formula, symmetry, system, functional, result
Heusler Co₂TaGa, -, -, r2SCAN, mean energy of a set of vacancies 1.70 eV
LiAgSiS₃, No. 9, P dopant on a S site (PS), "r2SCAN+rVV10, against HSE06's band edges", "defect's acceptor level, above the valence-band top 1.24 eV; defect's deepest level, from the nearer band edge 1.24 eV"